First-principles data

formula; symmetry; system; method; remark; CBM depth below vacuum [eV]
BiTeI; P63mc; sheet, 2 layers; rVV10; doubtful; 4.10
W₂MoS₃Te₃; -; atomically thin sheet; optB86b-vdW; doubtful; 4.73
Ga₆Te₅Se; -; atomically thin sheet; PBEsol; doubtful; 3.75
tetragonal InSc₂YN₄(100) surface; I4/mmm; 7.0 Å thick layer; PBEsol; -; 2.82